First-principles data

Calculations on a surface Rh atom (bonded to 9 Rh, and to O of the adsorbate; 0.1 Å above the adsorbate-free surface's top heavy atom) beside intact adsorbed H2O on bare (111)-oriented rhodium surface (coverage 1.01 per nm²) with RPBE ΔSCF on r²SCAN+rVV10 geometries yield a BE(Rh 3d5/2) relative to the Fermi edge with single-line experimental calibration of 306.98 eV and a ΔEB(Rh 3d5/2) relative to the substrate line of -0.24 eV.